AgScS2 in P-421m; DD-r2SCANH with spin-orbit coupling; DD-r²SCANH direct–fundamental gap difference Eg,dir − Eg 0.00 eV